First-principles data

InBiPb2S5 (Cmc21) by DFT (PBEsol) => hole effective mass mh* harmonically averaged over directions 0.452 m_e, isotropic shear modulus μ (Hill approximation) 19.92 GPa, E_VRH 51.92 GPa, ν (Hill average) 0.303, longitudinal wave velocity of the polycrystalline aggregate 3.196 km s⁻¹